Computed values

Q: What does DFT (PBEsol) give for a neutral O vacancy (site 2 of 4) in NbTi3O8 (space group P2/m) (24-atom cell) (remark: doubtful)?
A: The density of states within about 0.4 eV of the Fermi level is 0.389 states/eV per atom.

Q: What does DFT (r2SCAN) give for Fe1 Zr2 (space group No. 140)?
A: The density of states within about 0.4 eV of the Fermi level is 0.968 states/eV per atom.

Task: estimate the DFT (LDA) result for a neutral Mg vacancy in Mg3Cu3As4 (space group P-43m) (40-atom cell).
Answer: density of states within about 0.4 eV of the Fermi level 0.383 states/eV per atom

Q: What does DFT (PBE) give for a neutral O interstitial in HfNbN2 (space group P3m1) (36-atom cell)?
A: The density of states within about 0.4 eV of the Fermi level is 0.297 states/eV per atom.